{"formula": "(0001)-oriented A7 Sb surface", "case": "slab thickness = 14.7 Å", "xc": "PBEsol", "density of electronic states g(E) within roughly 0.2 eV on either side of the Fermi level [states/eV per atom]": 0.139}
{"formula": "(110)-oriented NiCuZn2 surface", "sg": "#123", "case": "slab thickness = 5.8 Å", "xc": "PBE", "density of electronic states g(E) within roughly 0.2 eV on either side of the Fermi level [states/eV per atom]": 0.512}
{"formula": "CoNiCu", "sg": "Imm2", "case": "(100) surface, 3.7 Å film", "xc": "optB88-vdW", "density of electronic states g(E) within roughly 0.2 eV on either side of the Fermi level [states/eV per atom]": 1.333, "spin polarization P close to the Fermi level [%]": -76.32, "largest local magnetic moment (spin contribution) [Bohr magnetons]": 1.858}
{"formula": "(100)-oriented PtNiGe2 surface", "sg": "#31", "case": "slab thickness = 3.6 Å", "xc": "PBEsol", "density of electronic states g(E) within roughly 0.2 eV on either side of the Fermi level [states/eV per atom]": 0.449}